Simulation summary

compound; symmetry; case; method; remark; result
AgAu4Pt; Cmmm; neutral Pt monovacancy (V_{Pt}), 36 atoms per supercell, pure elements as reference; mBEEF; doubtful: it includes the strain energy of another functional's geometry; E_f 0.26 eV
GaZn2Ir4Ti; P4/mmm; -; DFT-PBEsol; -; average DOS within approximately ±0.4 eV of the Fermi level 0.207 states/eV per atom
TmH3; P63/mmc; Ti at the Tm position (Ti_{Tm}), on 1 of 6 sublattice sites; DFT-PBEsol; -; "average DOS within approximately ±0.4 eV of the Fermi level 1.216 states/eV per atom; near-E_F spin polarization -94.88 %; total spin moment per cell 7.984 μ_B; maximum local spin moment 1.578 μ_B"
Al2Cu3Au2; -; (001) slab, slab thickness of about 13 Å, indexed in the ordered cell, Al atoms nearest the surface replaced with In; HISS; doubtful; WF 4.26 eV
Sn2Pb3S2Te3(0 1 0); Cm; 6.5 Å slab; hybrid DFT (HSE06); -; calculated direct gap E_g,dir 0.887 eV
Cu7Co; I4/mmm; neutral Co-on-Cu antisite defect (Co_{Cu}) (site 3 of 3), 32 atoms per supercell; DFT (r2SCAN); doubtful: the run may have ended in a false, metastable or unconverged electronic or spin state; "near-E_F spin polarization -6.97 %; total spin moment per cell 1.931 μ_B"
AuPd5(1 0 0); C2/m; 4.5 Å slab; HSE12; -; average DOS within approximately ±0.2 eV of the Fermi level 0.734 states/eV per atom
Al4NiPtRu2(1 1 0); P4mm; 6.4 Å slab; DFT (r2SCAN); -; WF 4.84 eV
Ga3Co4Mg(11-20); R-3m; 10.1 Å slab; DFT-PBEsol; -; surface formation energy 1.94 J/m2
V3Se4(0 1 0); C2/m; 8.3 Å slab; HSEsol; not the ground state; net magnetization 0.84 μB per atom
Rh3Ru(1 0 0); I4/mmm; 3.8 Å slab; DFT-PBEsol; -; average DOS within approximately ±0.2 eV of the Fermi level 1.897 states/eV per atom
Ag2GeSSe2(1 0 0); Cmc21; 12.1 Å slab; hybrid DFT (HSE06); -; surface formation energy 0.08 J/m2